DFT results

Calculations on tetragonal Lu<sub>2</sub>MnO<sub>2</sub>I<sub>4</sub> (P-4m2, No. 115) with PBE with spin-orbit coupling, self-consistent yield an anisotropy constant K from self-consistent PBE calculations of -0.60 MJ/m³ and a magnetic anisotropy energy (MAE) per magnetic atom from self-consistent PBE calculations of -0.899 meV.